* monoclinic hafnium titanium niobium nitride (Hf₂Ti₂NbN₅) (Cm, #8): WC density of states N(E) averaged over approximately EF ± 0.2 eV 0.314 states/eV per atom
* LaCuCoGe2 (I-4m2): DFT-LDA density of states N(E) averaged over approximately EF ± 0.2 eV 0.769 states/eV per atom, spin polarization P close to the Fermi level -30.74 %, maximum site-projected spin moment 0.669 Bohr magnetons
* monoclinic PtNi₃GeSi₃ (Pm, #6): DFT (PBEsol) density of states N(E) averaged over approximately EF ± 0.2 eV 0.314 states/eV per atom
* orthorhombic TaMo₃ intermetallic (Immm, #71): DFT (PBE) density of states N(E) averaged over approximately EF ± 0.2 eV 0.465 states/eV per atom, ⟨vF⟩ 7.557 10⁵ m/s
* orthorhombic BaCo₂CN (Fmmm, #69), biaxial ε∥ = +1.5%, (001) plane: DFT (PBE) density of states N(E) averaged over approximately EF ± 0.2 eV 0.570 states/eV per atom, elastic strain energy 9.499 meV/atom, mean in-plane stress σ∥ (positive = tensile) 5.669 GPa
* cubic TiCoAl₂ intermetallic (Fm3̄m, #225): r2SCAN meta-GGA density of states N(E) averaged over approximately EF ± 0.2 eV 0.784 states/eV per atom, ⟨vF⟩ 2.686 10⁵ m/s, spin polarization P close to the Fermi level 53.95 %, maximum site-projected spin moment 0.826 Bohr magnetons
* orthorhombic MgAgCu intermetallic (Imma, #74): rev-vdW-DF2 density of states N(E) averaged over approximately EF ± 0.2 eV 0.385 states/eV per atom
* LiLaAg2 (P4/mmm), +0.8% uniaxial strain along [110]: PW91 density of states N(E) averaged over approximately EF ± 0.2 eV 0.668 states/eV per atom, ⟨vF⟩ 5.150 10⁵ m/s, elastic strain energy 0.105 meV/atom, longitudinal stress in uniaxial tension (+) or compression (−) 0.249 GPa
* trigonal InGaNAs (P3m1, #156), biaxial ε∥ = -1%, (112̄0) plane: DFT (PBEsol) density of states N(E) averaged over approximately EF ± 0.2 eV 0.099 states/eV per atom, elastic strain energy 2.214 meV/atom, mean in-plane stress σ∥ (positive = tensile) -1.653 GPa
* tetragonal RuIrGeSi (P4mm, #99), biaxial ε∥ = +0.5%, (001) plane: DFT-LDA density of states N(E) averaged over approximately EF ± 0.2 eV 0.512 states/eV per atom, ⟨vF⟩ 4.610 10⁵ m/s
* NiMo (P2/m): DFT (PBEsol) density of states N(E) averaged over approximately EF ± 0.2 eV 0.852 states/eV per atom
* cubic V₃Ru intermetallic (Fm3̄m, #225): DFT (PBEsol) density of states N(E) averaged over approximately EF ± 0.2 eV 0.554 states/eV per atom, ⟨vF⟩ 4.964 10⁵ m/s
* bcc Ta: DFT-LDA density of states N(E) averaged over approximately EF ± 0.2 eV 1.265 states/eV per atom, ⟨vF⟩ 6.405 10⁵ m/s
* orthorhombic Ag₃AuCu₂Sn₂ intermetallic (Amm2, #38), P = 10 GPa: DFT (PBE) density of states N(E) averaged over approximately EF ± 0.2 eV 0.260 states/eV per atom
* tetragonal Cs₂AuPBr₆ (P4/mmm, #123): PBEsol+D3(BJ) (remark: doubtful: the k-mesh, or the interpolation on it, may be too coarse) density of states N(E) averaged over approximately EF ± 0.2 eV 0.142 states/eV per atom
* WMoN (Imma), +4.5% shear strain between [100] and [001]: DFT (PBEsol) density of states N(E) averaged over approximately EF ± 0.2 eV 0.503 states/eV per atom, elastic strain energy 10.33 meV/atom, shearing stress 6.109 GPa
* trigonal VNbS₂Se₂ (P3m1, #156), cell parameters taken from MoNbS₂Se₂: r2SCAN+D3(BJ)-ATM density of states N(E) averaged over approximately EF ± 0.2 eV 0.458 states/eV per atom, spin polarization P close to the Fermi level 8.61 %, maximum site-projected spin moment 0.946 Bohr magnetons
* tetragonal barium aluminum tin oxide (BaAl₂SnO₆) (P4/mmm, #123): DFT-LDA density of states N(E) averaged over approximately EF ± 0.2 eV 0.277 states/eV per atom
* ZrTaWSi6 (P2), -0.75% uniaxial strain along [010]: DFT (PBE) density of states N(E) averaged over approximately EF ± 0.2 eV 0.302 states/eV per atom
* Hf2TiNbN4 (Pmmm), +2% biaxial strain in the (100) plane, other dimensions held: PW91 density of states N(E) averaged over approximately EF ± 0.2 eV 0.416 states/eV per atom
* AuSbS2 (P4mm), +2.4% uniaxial strain along [110]: DFT-LDA density of states N(E) averaged over approximately EF ± 0.2 eV 0.233 states/eV per atom, ⟨vF⟩ 10.44 10⁵ m/s
* tetragonal lead copper oxide (PbCuO₂) (P4/nmm, #129), biaxial ε∥ = -0.8%, (001) plane: DFT-LDA density of states N(E) averaged over approximately EF ± 0.2 eV 0.265 states/eV per atom, elastic strain energy 1.553 meV/atom, mean in-plane stress σ∥ (positive = tensile) -2.249 GPa
* tetragonal chromium zirconium nitride (CrZr₂N₃) (I4/mmm, #139): DFT (PBEsol) density of states N(E) averaged over approximately EF ± 0.2 eV 0.323 states/eV per atom, spin polarization P close to the Fermi level 2.26 %, maximum site-projected spin moment 2.426 Bohr magnetons
* orthorhombic CoFe intermetallic (Cmmm, #65): DFT-LDA density of states N(E) averaged over approximately EF ± 0.2 eV 0.963 states/eV per atom, ⟨vF⟩ 3.417 10⁵ m/s, spin polarization P close to the Fermi level -64.30 %, maximum site-projected spin moment 2.543 Bohr magnetons [expt.: CoFe (Pm-3m): ordered moment 2.8 μB (for Fe, ordered alloy, approximate, neutron diffraction and magnetization)]
* vanadium selenide (VSe₂), free-standing 2D crystal: DFT (PBEsol) density of states N(E) averaged over approximately EF ± 0.2 eV 0.643 states/eV per atom, spin polarization P close to the Fermi level -16.98 %, maximum site-projected spin moment 0.369 Bohr magnetons
* tetragonal Ni₈CAs (P4/mmm, #123): r2SCAN meta-GGA density of states N(E) averaged over approximately EF ± 0.2 eV 1.085 states/eV per atom, spin polarization P close to the Fermi level -36.88 %, maximum site-projected spin moment 0.957 Bohr magnetons
* monoclinic platinum titanium silicide (Pt₄TiSi₃) (Pm, #6), biaxial ε∥ = -1.6%, (010) plane: DFT (PBEsol) density of states N(E) averaged over approximately EF ± 0.2 eV 0.380 states/eV per atom, elastic strain energy 1.539 meV/atom, mean in-plane stress σ∥ (positive = tensile) -1.023 GPa
* Na2MgCd (P63/mmc), +4.5% uniaxial strain along [1-100], other dimensions held: DFT (PBE) density of states N(E) averaged over approximately EF ± 0.2 eV 0.492 states/eV per atom, elastic strain energy 6.823 meV/atom, longitudinal stress in uniaxial tension (+) or compression (−) 1.503 GPa
* tetragonal gold indium silicide (AuInSi) (I4mm, #107), cell parameters taken from CuInSi: r2SCAN+rVV10 density of states N(E) averaged over approximately EF ± 0.2 eV 0.349 states/eV per atom, ⟨vF⟩ 11.97 10⁵ m/s
* orthorhombic titanium vanadium germanide (TiVGe₂) (Pmmm, #47), P = 6 GPa: DFT (PBEsol) density of states N(E) averaged over approximately EF ± 0.2 eV 0.696 states/eV per atom
* tetragonal Mn₂Al₂PbSn intermetallic (P4mm, #99): DFT-LDA density of states N(E) averaged over approximately EF ± 0.2 eV 0.749 states/eV per atom, spin polarization P close to the Fermi level -66.26 %, maximum site-projected spin moment 1.590 Bohr magnetons
* SnTe2 (P-3m1): DFT-LDA density of states N(E) averaged over approximately EF ± 0.2 eV 0.556 states/eV per atom, ⟨vF⟩ 9.564 10⁵ m/s